DFT results

[PBEsol] TaGe2 (space group P6222): lattice constant a = 4.938 Å, lattice constant c = 6.727 Å, density = 11.44 g/cm³, mean distance to the nearest neighbour = 2.651 Å, shortest distance between two atoms = 2.645 Å; vs experiment: a = 4.95, c = 6.74 Å (hexagonal), density = 11.28 g/cm³ (CrSi2 type, pycnometric)
[rev-vdW-DF2] 2H-MoTe₂ (space group P6₃/mmc): lattice constant a = 3.534 Å, lattice constant c = 14.05 Å; vs experiment: a = 3.519, c = 13.964 Å (2H, slightly Te-deficient, MoTe2-x with x 0.01 to 0.1)
[PET-OMat-S (machine-learned potential)] bcc Fe (001), 14.2 Å slab: surface energy = 2.67 J/m²; vs experiment: Fe (bcc, Im-3m): mean surface energy = 2.1 J/m²
[HSE06@PBE] LaYNb2O8 (space group C2), neutral O vacancy (site 4 of 4), 24-atom cell: calculated widest gap near the Fermi level = 3.523 eV, calculated gap between filled and empty levels = 1.841 eV
[LDA] CuInSnO₄ (space group Imma): density of states within about 0.4 eV of the Fermi level = 0.226 states/eV per atom, largest spin moment on one atom = 0.002 μB
[LDA] Ta₂Nb₃TiC₆ (space group Pm): density of states within about 0.4 eV of the Fermi level = 0.342 states/eV per atom
[r2SCAN] Zr₃S₂Se₄ (space group P3̄m1), point defect As_S, on 1 of 8 sublattice sites (remark: doubtful): net spin moment of the cell = 0.309 μB, largest spin moment on one atom = 0.059 μB
[vdW-DF-C09] BaNi₂P₂ (100) (space group I4/mmm), 4.0 Å slab: surface energy = 1.27 J/m²